Computed values

With r2SCAN+rVV10, we obtain for Rb2TlI3 [C2/m, no. 12] a mean Rb Bader volume of 30.4 Å³, a mean Tl Bader volume of 35.1 Å³ and a mean I Bader volume of 59.9 Å³. With r²SCAN, we obtain for Sc4ZrAl2 [R-3m, no. 166] a mean Sc Bader volume of 15.4 Å³, a mean Zr Bader volume of 22.7 Å³ and a mean Al Bader volume of 33.6 Å³. With r2SCAN+rVV10, we obtain for Zn2AuGaTe4 [I-42m] a mean Au Bader volume of 28.9 Å³, a mean Zn Bader volume of 16.9 Å³, a mean Ga Bader volume of 18.0 Å³ and a mean Te Bader volume of 37.3 Å³. With r2SCAN+rVV10, we obtain for C30H34O8 [P-1] a mean C Bader volume of 9.4 Å³, a mean H Bader volume of 6.1 Å³ and a mean O Bader volume of 13.9 Å³. Calculations on Ag4MgF7 [C2/m, no. 12] with r²SCAN yield a mean Ag Bader volume of 16.8 Å³, a mean Mg Bader volume of 4.2 Å³ and a mean F Bader volume of 12.4 Å³. With r²SCAN, we obtain for ScMgPtAu [F-43m, no. 216] a mean Sc Bader volume of 10.2 Å³, a mean Mg Bader volume of 5.6 Å³, a mean Pt Bader volume of 27.9 Å³ and a mean Au Bader volume of 26.4 Å³. With r2SCAN+rVV10, we obtain for C11H10BF2IN2 [P-1, no. 2] a mean C Bader volume of 9.8 Å³, a mean H Bader volume of 6.5 Å³, a mean B Bader volume of 1.2 Å³, a mean N Bader volume of 11.7 Å³, a mean I Bader volume of 47.7 Å³ and a mean F Bader volume of 15.4 Å³. With r2SCAN+U, we obtain for CaWF5 [C2/c] a mean Ca Bader volume of 11.8 Å³, a mean W Bader volume of 15.0 Å³ and a mean F Bader volume of 16.5 Å³. Calculations on YScAl4 [F-43m] with r²SCAN yield a mean Y Bader volume of 16.7 Å³, a mean Sc Bader volume of 13.3 Å³ and a mean Al Bader volume of 21.1 Å³. With r²SCAN, we obtain for Cs2Hg3CdF12 [R-3m, no. 166] a mean Cs Bader volume of 41.2 Å³, a mean Hg Bader volume of 16.8 Å³, a mean Cd Bader volume of 14.2 Å³ and a mean F Bader volume of 16.9 Å³. Calculations on Ca2ZnSn [P21/m, no. 11] with r²SCAN yield a mean Ca Bader volume of 16.1 Å³, a mean Zn Bader volume of 32.4 Å³ and a mean Sn Bader volume of 46.4 Å³. With r2SCAN+U, we obtain for K2Fe3(P2O7)2·2H2O [P21/c, no. 14] a mean K Bader volume of 20.4 Å³, a mean Fe Bader volume of 9.7 Å³, a mean H Bader volume of 1.7 Å³, a mean P Bader volume of 2.9 Å³ and a mean O Bader volume of 15.9 Å³. Calculations on NiGeTe [P21/c, no. 14] with r²SCAN yield a mean Ni Bader volume of 13.2 Å³, a mean Ge Bader volume of 17.8 Å³ and a mean Te Bader volume of 26.1 Å³. Calculations on La2Fe2Ni15 [R-3m, no. 166] with r²SCAN yield a mean La Bader volume of 19.1 Å³, a mean Fe Bader volume of 11.0 Å³ and a mean Ni Bader volume of 12.3 Å³. Calculations on CaNiBi2 [P4/nmm] with r2SCAN+rVV10 yield a mean Ca Bader volume of 14.5 Å³, a mean Ni Bader volume of 16.5 Å³ and a mean Bi Bader volume of 33.9 Å³. With r²SCAN, we obtain for V3Co5 [Cmmm, no. 65] a mean V Bader volume of 9.4 Å³ and a mean Co Bader volume of 12.7 Å³. With r²SCAN, we obtain for Mo2FeNi [P4/mmm, no. 123] a mean Mo Bader volume of 14.3 Å³, a mean Fe Bader volume of 11.8 Å³ and a mean Ni Bader volume of 12.5 Å³. Calculations on Sr3MgGe2O8 [C2/c] with r²SCAN yield a mean Sr Bader volume of 16.5 Å³, a mean Mg Bader volume of 4.6 Å³, a mean Ge Bader volume of 7.6 Å³ and a mean O Bader volume of 15.0 Å³. With r2SCAN+rVV10, we obtain for KTaH2Cl8 [P-1] a mean K Bader volume of 22.6 Å³, a mean Ta Bader volume of 10.7 Å³, a mean H Bader volume of 3.8 Å³ and a mean Cl Bader volume of 31.9 Å³. Calculations on MgNiRh2B [P4/mmm] with r²SCAN yield a mean Mg Bader volume of 5.5 Å³, a mean Ni Bader volume of 13.2 Å³, a mean Rh Bader volume of 19.2 Å³ and a mean B Bader volume of 6.5 Å³. With r2SCAN+rVV10, we obtain for C7H3F3O2 [P21/c, no. 14] a mean C Bader volume of 8.5 Å³, a mean H Bader volume of 4.1 Å³, a mean O Bader volume of 16.2 Å³ and a mean F Bader volume of 15.3 Å³. Calculations on CaMg14Hf [P4/mmm, no. 123] with r²SCAN yield a mean Ca Bader volume of 16.6 Å³, a mean Mg Bader volume of 19.8 Å³ and a mean Hf Bader volume of 78.2 Å³. With r²SCAN, we obtain for Tm3Pt [Pnma, no. 62] a mean Tm Bader volume of 22.6 Å³ and a mean Pt Bader volume of 36.1 Å³. With r²SCAN, we obtain for LaMg2Pt4Al [R-3m, no. 166] a mean La Bader volume of 21.8 Å³, a mean Mg Bader volume of 5.4 Å³, a mean Pt Bader volume of 27.2 Å³ and a mean Al Bader volume of 5.2 Å³. Calculations on BaMg3Ga2 [Immm] with r²SCAN yield a mean Ba Bader volume of 30.2 Å³, a mean Mg Bader volume of 8.8 Å³ and a mean Ga Bader volume of 45.6 Å³. Calculations on YMg2CBi [P4/mmm, no. 123] with r²SCAN yield a mean Y Bader volume of 15.4 Å³, a mean Mg Bader volume of 6.7 Å³, a mean C Bader volume of 25.9 Å³ and a mean Bi Bader volume of 46.2 Å³. With r²SCAN, we obtain for Ti2NbGe [P4/mmm, no. 123] a mean Ti Bader volume of 11.6 Å³, a mean Nb Bader volume of 19.5 Å³ and a mean Ge Bader volume of 21.7 Å³. Calculations on YMg2Au [Cmcm] with r²SCAN yield a mean Y Bader volume of 19.6 Å³, a mean Mg Bader volume of 11.3 Å³ and a mean Au Bader volume of 46.5 Å³. With r²SCAN, we obtain for iron arsenic sulfide (FeAsS) [Pmn21, no. 31] a mean Fe Bader volume of 10.0 Å³, a mean As Bader volume of 17.1 Å³ and a mean S Bader volume of 17.1 Å³. Calculations on Y3RhIn3Sn2 [P-62m, no. 189] with r²SCAN yield a mean Y Bader volume of 17.4 Å³, a mean Rh Bader volume of 24.1 Å³, a mean In Bader volume of 23.9 Å³ and a mean Sn Bader volume of 34.2 Å³. Calculations on Y3Ir2In3 [P-62m, no. 189] with r²SCAN yield a mean Y Bader volume of 15.3 Å³, a mean Ir Bader volume of 27.9 Å³ and a mean In Bader volume of 27.1 Å³. Calculations on Mn6FeCo5 [Immm, no. 71] with r²SCAN yield a mean Mn Bader volume of 10.9 Å³, a mean Fe Bader volume of 13.1 Å³ and a mean Co Bader volume of 12.7 Å³.